compound; case; functional; remark; result
P-4m2 phase of Si3Ge in which aluminum substitutes for 12.5% of the germanium atoms (1.5×10²¹ dopants per cm³); chemically ordered alloy, periodic neutral impurities, r2SCAN lattice of the undoped host, spin-orbit coupling neglected; LAK on r2SCAN geometries; not checked against measurements; "VBM position above E_F 0.386 eV; ε_c − ε_F 1.260 eV"
SiGe (F-43m) at 6.25% Al occupancy of the Si site (1.5×10²¹ Al atoms per cm³); chemically ordered alloy, periodic neutral impurities, r2SCAN lattice of the undoped host, spin-orbit coupling neglected; TASK on r2SCAN geometries; not checked against measurements; "hole Fermi energy E_v − E_F of the undoped host at equal hole density in the rigid-band approximation 0.501 eV; rigid-band density of states at the Fermi level of the undoped host at the same hole concentration 5e+21 per eV per cm³"
Ge-site-doped SiGe (F-43m) with 3.7×10²⁰ Ga atoms per cm³ (1.56% of that sublattice); chemically ordered alloy, periodic neutral impurities, r2SCAN lattice of the undoped host, spin-orbit coupling neglected; TASK on r2SCAN geometries; not checked against measurements; "VBM position above E_F 0.210 eV; ε_c − ε_F 1.275 eV"
Nb-doped 2H-MoTe2 (P63/mmc) with 3.12% of Mo sites substituted (4.1×10²⁰ cm⁻³); bulk layered compound, periodic impurities in the neutral charge state, lattice vectors from r2SCAN+rVV10 before doping, SOC off; TASK on r2SCAN+rVV10 geometries; "not checked against measurements; the sampled k-points may miss some valleys"; distance of E_F below the VB edge (undoped host, equal number of holes, jellium countercharge) 0.114 eV
P-doped 2H-WS2 (P63/mmc) with 1.56% of S sites substituted (5.7×10²⁰ cm⁻³); bulk layered compound, periodic impurities in the neutral charge state, lattice vectors from r2SCAN+rVV10 before doping, SOC off; r2SCAN on r2SCAN+rVV10 geometries; not checked against measurements; distance of E_F below the VB edge (undoped host, equal number of holes, jellium countercharge) 0.356 eV
thallium-doped germanium (Fd-3m) with a substitutional dopant concentration of 6.8×10²⁰ cm⁻³ (1.56 at.%); non-SOC calculation, ordered array of neutral impurities, host at its undoped r2SCAN lattice constants, conduction band edge defined at L; r²SCAN; not checked against measurements; distance of E_F below the VB edge (undoped host, equal number of holes, jellium countercharge) 0.327 eV
F-43m 3C-SiC with Ga impurities filling 6.25% of the Si sites (N_Ga = 3.0×10²¹ cm⁻³); periodic neutral impurities, r2SCAN lattice of the undoped host, spin-orbit coupling neglected; r²SCAN; not checked against measurements; "hole Fermi energy E_v − E_F of the undoped host at equal hole density in the rigid-band approximation 0.263 eV; rigid-band density of states at the Fermi level of the undoped host at the same hole concentration 1.6e+22 per eV per cm³"
InAs (F-43m) with Be on 3.12% of the In sites (5.6×10²⁰ cm⁻³); periodic array of neutral dopants, at the undoped r2SCAN+rVV10 lattice, no spin-orbit coupling; HSE06 on r2SCAN geometries; not checked against measurements; "hole Fermi energy E_v − E_F of the undoped host at equal hole density in the rigid-band approximation 0.190 eV; rigid-band density of states at the Fermi level of the undoped host at the same hole concentration 4.5e+21 per eV per cm³"
Si3Ge (P-4m2) with Ga on 2.08% of the Si sites (7.5×10²⁰ cm⁻³); ordered alloy, periodic array of neutral dopants, site beside 2 Si and 2 Ge, at the undoped r2SCAN lattice, site symmetry mm2, no spin-orbit coupling; HSE06 on r2SCAN geometries; "not checked against measurements; another form is close in energy, and other methods may prefer it"; "hole Fermi energy E_v − E_F of the undoped host at equal hole density in the rigid-band approximation 0.277 eV; rigid-band density of states at the Fermi level of the undoped host at the same hole concentration 4.4e+21 per eV per cm³"
InP (F-43m) at 6.25% Ge occupancy of the P site (1.2×10²¹ Ge atoms per cm³); ordered neutral dopants, r2SCAN+rVV10 lattice parameters of the pristine host, spin-orbit coupling neglected; TASK on r2SCAN geometries; not checked against measurements; "VBM position above E_F 0.221 eV; ε_c − ε_F 1.886 eV"
Ge-site-doped SiGe (F-43m) with 2.2×10²⁰ Al atoms per cm³ (0.926% of that sublattice); chemically ordered alloy, periodic neutral impurities, r2SCAN lattice of the undoped host, spin-orbit coupling neglected; TASK on r2SCAN geometries; not checked against measurements; "VBM position above E_F 0.148 eV; ε_c − ε_F 1.228 eV"
As-doped 2H-MoTe2 (P63/mmc) with 2.08% of Te sites substituted (5.4×10²⁰ cm⁻³); bulk layered compound, periodic impurities in the neutral charge state, lattice vectors from r2SCAN+rVV10 before doping, SOC off; r2SCAN on r2SCAN+rVV10 geometries; "not checked against measurements; the sampled k-points may miss some valleys"; distance of E_F below the VB edge (undoped host, equal number of holes, jellium countercharge) 0.138 eV
Nb-doped 2H-WSe2 (P63/mmc) with 2% of W sites substituted (3.2×10²⁰ cm⁻³); bulk layered compound, periodic impurities in the neutral charge state, lattice vectors from r2SCAN+rVV10 before doping, SOC off; r2SCAN on r2SCAN+rVV10 geometries; "not checked against measurements; the sampled k-points may miss some valleys"; distance of E_F below the VB edge (undoped host, equal number of holes, jellium countercharge) 0.199 eV
2H-WS2 (P63/mmc) with As on 2.08% of the S sites (7.7×10²⁰ cm⁻³); bulk layered crystal, periodic array of neutral dopants, at the undoped r2SCAN+rVV10 lattice, no spin-orbit coupling; HSE06 on r2SCAN+rVV10 geometries; not checked against measurements; "hole Fermi energy E_v − E_F of the undoped host at equal hole density in the rigid-band approximation 0.454 eV; rigid-band density of states at the Fermi level of the undoped host at the same hole concentration 2.9e+21 per eV per cm³"
Si3Ge (P-4m2) with a substitutional Al concentration of 7.5×10²⁰/cm³ (2.08% of Si lattice sites); ordered alloy, periodic array of neutral dopants, site beside 2 Si and 2 Ge, at the undoped r2SCAN lattice, site symmetry mm2, no spin-orbit coupling; TASK on r2SCAN geometries; "not checked against measurements; another form is close in energy, and other methods may prefer it"; "VBM position above E_F 0.297 eV; ε_c − ε_F 1.003 eV"
Si (Fd-3m) with B on 1.56% of the Si sites (7.7×10²⁰ cm⁻³); periodic array of neutral dopants, at the undoped r2SCAN lattice, no spin-orbit coupling; TASK on r2SCAN geometries; not checked against measurements; "VBM position above E_F 0.288 eV; ε_c − ε_F 1.295 eV"
P-doped 2H-MoS2 (P63/mmc) with 2.08% of S sites substituted (7.7×10²⁰ cm⁻³); bulk layered compound, periodic impurities in the neutral charge state, lattice vectors from r2SCAN+rVV10 before doping, SOC off; r2SCAN on r2SCAN+rVV10 geometries; not checked against measurements; distance of E_F below the VB edge (undoped host, equal number of holes, jellium countercharge) 0.380 eV
Ge-site-doped SiGe (F-43m) with 8.7×10²⁰ Ga atoms per cm³ (3.7% of that sublattice); chemically ordered alloy, periodic neutral impurities, r2SCAN lattice of the undoped host, spin-orbit coupling neglected; LAK on r2SCAN geometries; not checked against measurements; distance of E_F below the VB edge (undoped host, equal number of holes, jellium countercharge) 0.320 eV
2H-MoSe2:Nb (P63/mmc, 12.5% Mo-site substitution, [Nb] = 2.0×10²¹ cm⁻³); bulk layered compound, periodic impurities in the neutral charge state, lattice vectors from r2SCAN+rVV10 before doping, SOC off; LAK on r2SCAN+rVV10 geometries; "not checked against measurements; the sampled k-points may miss some valleys"; distance of E_F below the VB edge (undoped host, equal number of holes, jellium countercharge) 0.471 eV
3C-SiC (F-43m) with Ga on 3.12% of the Si sites (1.5×10²¹ cm⁻³); periodic array of neutral dopants, at the undoped r2SCAN lattice, no spin-orbit coupling; HSE06 on r2SCAN geometries; not checked against measurements; "VBM position above E_F 0.146 eV; ε_c − ε_F 2.303 eV"
In-site-doped InP (F-43m) with 6.1×10²⁰ Be atoms per cm³ (3.12% of that sublattice); ordered neutral dopants, r2SCAN+rVV10 lattice parameters of the pristine host, spin-orbit coupling neglected; r²SCAN; not checked against measurements; "VBM position above E_F 0.168 eV; ε_c − ε_F 1.256 eV"
GaN (P63mc) with Be on 1.39% of the Ga sites (6.1×10²⁰ cm⁻³); periodic array of neutral dopants, at the undoped r2SCAN lattice, no spin-orbit coupling; TASK on r2SCAN geometries; not checked against measurements; distance of E_F below the VB edge (undoped host, equal number of holes, jellium countercharge) 0.105 eV
Al-substituted 4H-SiC (P63mc, 2.08% of Si atoms replaced, dopant density 1.0×10²¹ cm⁻³); neutral dopant in a periodic supercell, hexagonal site with 4 C neighbors, undoped r2SCAN lattice parameters, 3m site symmetry, without SOC; TASK on r2SCAN geometries; "not checked against measurements; another form is close in energy, and other methods may prefer it"; distance of E_F below the VB edge (undoped host, equal number of holes, jellium countercharge) 0.167 eV
4H-SiC (P63mc) with B on 6.25% of the Si sites (3.0×10²¹ cm⁻³); periodic array of neutral dopants, site beside 4 C (hexagonal), at the undoped r2SCAN lattice, site symmetry 3m, no spin-orbit coupling; r²SCAN; "not checked against measurements; another form is close in energy, and other methods may prefer it"; "hole Fermi energy E_v − E_F of the undoped host at equal hole density in the rigid-band approximation 0.334 eV; rigid-band density of states at the Fermi level of the undoped host at the same hole concentration 1.4e+22 per eV per cm³"